Calculated properties

Within r²SCAN+rVV10, the reaction Si2H6(g) + H* → SiH3* + SiH4(g) (exchange with a surface group; the molecule's Si atom gives one of its own H atoms to the leaving group, and takes the surface's) at a surface Si atom that is rebonded to a step on H-terminated Si(001)-(2×1) stepped surface whose SB step edges are rebonded (periodic surface cell, 4.73 nm²) is found to have a Si-Si distance at the transition state (a bond that the reaction forms) of 3.36 Å, a Si-H distance at the transition state (a bond that the reaction forms, shorter of two) of 1.65 Å, a Si-H distance at the transition state (a bond that the reaction forms, longer of two) of 2.54 Å, a Si-Si distance at the transition state (a bond that the reaction breaks) of 2.45 Å, a Si-H distance at the transition state (a bond that the reaction breaks, shorter of two) of 1.50 Å and a Si-H distance at the transition state (a bond that the reaction breaks, longer of two) of 1.70 Å.

The reaction SiH2Cl2(g) → SiH2Cl* + Cl* (dissociative adsorption) at the two atoms of one dimer (bare Si and bare Si) on otherwise H-covered Si(001)-2×1, with one Sb atom just under the site (2.36 nm² cell) was studied in r²SCAN+rVV10, where its Si-Si distance at the transition state (a bond that the reaction forms) equals 2.63 Å, its Cl-Si distance at the transition state (a bond that the reaction forms) equals 3.47 Å, its Si-Cl distance at the transition state (a bond that the reaction breaks) equals 2.14 Å and its lower bound on the transition state's imaginary frequency equals 36 cm-1.

Within r²SCAN+rVV10, the reaction SiH3CH3(g) → SiH2CH3* + H* (dissociative adsorption) at the two atoms of one dimer (bare Si and bare Si) on clean Si(001)-2×1 with one As atom just underneath the site (periodic surface cell, 2.36 nm²) is found to have a Si-Si distance at the transition state (a bond that the reaction forms) of 2.76 Å, a H-Si distance at the transition state (a bond that the reaction forms) of 1.59 Å, a Si-H distance at the transition state (a bond that the reaction breaks) of 1.77 Å and a lower bound on the transition state's imaginary frequency of 160 cm-1.

The reaction SiH4(g) → SiH3* + H* (dissociative adsorption) at the two atoms of one dimer (bare Si and bare Si) on clean Si(001)-2×1, with one P atom just under the site (2.36 nm² cell) was studied in r²SCAN+rVV10, where its Si-Si distance at the transition state (a bond that the reaction forms) equals 2.88 Å, its H-Si distance at the transition state (a bond that the reaction forms) equals 1.60 Å, its Si-H distance at the transition state (a bond that the reaction breaks) equals 1.72 Å and its lower bound on the transition state's imaginary frequency equals 211 cm-1.

Within r²SCAN+rVV10, the reaction SiH4(g) → SiH3* + H* (dissociative adsorption) at two neighbouring atoms of a step's edge (bare Si and bare Si) on 4H-SiC(000-1) with bilayer-height steps and H termination away from the reaction site (periodic surface cell, 2.62 nm²) (remark: its electronic state is in doubt) is found to have a Si-Si distance at the transition state (a bond that the reaction forms) of 3.01 Å, a H-Si distance at the transition state (a bond that the reaction forms) of 2.43 Å, a Si-H distance at the transition state (a bond that the reaction breaks) of 1.53 Å and a lower bound on the transition state's imaginary frequency of 131 cm-1.

The reaction SiH2Cl2(g) → SiHCl2* + H* (dissociative adsorption) at the two atoms of one dimer (bare Si and bare Si) on clean Si0.25Ge0.75(001)-(2×1) strained to Si (−3.0%) (periodic surface cell, 2.36 nm²) was studied in r²SCAN+rVV10 (remark: one random arrangement of the alloy), where its Si-Si distance at the transition state (a bond that the reaction forms) equals 2.80 Å, its H-Si distance at the transition state (a bond that the reaction forms) equals 1.66 Å, its Si-H distance at the transition state (a bond that the reaction breaks) equals 1.63 Å and its lower bound on the transition state's imaginary frequency equals 78 cm-1.